DFT results

formula & space group & system & functional & remark & result & experiment \\
\hline
monoclinic In$_2$Si$_2$O$_7$ & C2/m & Ge$_{Si}$, 1 in 6 & PBEsol & - & a-axis lattice constant 6.638 Å; cell length b 8.691 Å; c lattice constant 4.770 Å; mean dopant–neighbour distance over the 4 closest atoms 1.744 Å; per-atom volume change ΔV/V$_0$ 1.303 % & - \\
C & Fd-3m & (111) surface, 10.3 Å film, hydrogen-capped & r2SCAN & - & centre-to-centre vertical distance between the film's highest and lowest atoms other than hydrogen 8.704 Å; smallest separation between two non-hydrogen atoms 1.534 Å & - \\
HfZrTiGeO8 & P222 & - & r2SCAN & doubtful & hole effective mass (harmonic mean over directions) 2.731 m_e & - \\
monoclinic Ti$_6$C$_5$N(010) slab & C2/m & 4.5 Å film & LDA & - & mean nearest-neighbor separation 2.078 Å; distance between the top and bottom atomic planes of the slab 3.017 Å; minimum nearest-neighbour distance 2.030 Å & - \\
tetragonal Pd$_2$SrAs$_2$ & I4/mmm & - & r2SCAN & - & density of states within about 0.2 eV of the Fermi energy 0.368 states/eV per atom & - \\
Na2CdSnSe4 & C2/m & (010) surface, 6.0 Å film & revPBE & - & conduction band minimum below the vacuum level 3.66 eV & - \\
Ag2ZnO4 & I41/amd & Ga substituting for Zn, 1 in 4 & r2SCAN & doubtful & total spin magnetic moment of the cell 0.477 Bohr magnetons; maximum local spin moment 0.029 Bohr magnetons & - \\
rhombohedral ordered Ga$_{0.8}$Al$_{0.2}$Sb(11$\bar{2}$0) slab & R3m & 6.5 Å film & PBEsol & - & theoretical bandgap energy 0.00 eV & Ga0.8Al0.2Sb (alloy, F-43m): band gap = 0.94 eV (300 K, cast ingot, p-type 8.6e17 to 2.8e18 cm-3, optical) \\
MgBC & P-6m2 & (11-20) surface, 8.5 Å film & PW91 & - & theoretical bandgap energy 0.00 eV & - \\
CsRbW4O12 & F-43m & - & PBE & - & density of states within about 0.4 eV of the Fermi energy 0.506 states/eV per atom & - \\
tetragonal zircon VBiO$_4$(110) slab & I4$_1$/amd & 10.5 Å film & BLYP & - & theoretical lowest direct bandgap 2.571 eV & - \\
tetragonal ordered Si$_{0.75}$Ge$_{0.25}$ & P$\bar{4}$m2 & - & PBE0 & - & theoretical bandgap energy 1.61 eV & - \\